Computed values

Task: estimate the HSE06 on r2SCAN geometries result for 4H-SiC (P63mc) with Be on 6.25% of the C sites (3.0×10²¹ cm⁻³) (periodic array of neutral dopants, site beside 4 Si (quasi-cubic), at the undoped r2SCAN lattice, site symmetry 3m, no spin-orbit coupling) (remark: not checked against measurements; another form is close in energy, and other methods may prefer it; the valence band edge is ill-defined).
Answer: theoretical mean energy of the third-lowest majority-spin impurity band in the gap (above the valence band edge) 1.85 eV, theoretical bottom of the third-lowest majority-spin impurity band in the gap (above the valence band edge) 0.78 eV, theoretical top of the third-lowest majority-spin impurity band in the gap (above the valence band edge) 2.64 eV, filling of the third-lowest majority-spin impurity band in the gap 22 %, share on Be of the third-lowest majority-spin impurity band in the gap 31 % and share on Be's neighbors of the third-lowest majority-spin impurity band in the gap 36 %